[r²SCAN+rVV10 with HSE06 band edges] Fm-3m NaF(100) on I-4 ZnIn2Te4(100): valence offset (film less substrate) = -2.86 eV, conduction offset (film less substrate) = 4.53 eV